Simulation summary

Compound & Case & Theory & Remark & Result \\
\hline
oxygen interstitial in melt-quenched amorphous InGaZnO$_4$ (270 K/ps) & at a site where it rests at charge 0 as a peroxide ion, with O bonded to Ga at 1.90 Å, Ga at 2.04 Å, and O bonded to In at 2.31 Å, Zn at 2.31 Å, In at 2.63 Å & HSE06 hybrid DFT & a learned potential made the glass; not checked against measurements, and a related check on crystals missed; a single hole may be bound too weakly; one site in one model & E$_{CBM}$ - E(0/-) 0.34 eV; E$_{CBM}$ - E(-/2-) 1.51 eV; E(0/-) - E$_{VBM}$ 2.10 eV; E(-/2-) - E$_{VBM}$ 0.93 eV \\
calcium-doped ZrO$_2$ in the polar Pca2_1 phase, Ca on 3.12% of cation sites with compensating V_O on 1.56% of O sites & (001) film, ε$_{xx}$ = ε$_{yy}$ = +2%, single SQS cell (Zr$_{31}$CaO$_{63}$) & r2SCAN+rVV10 & not checked against measurements & cell parameter a 5.378 Å; unit-cell dimension along the b axis 5.166 Å; cell parameter c 5.043 Å \\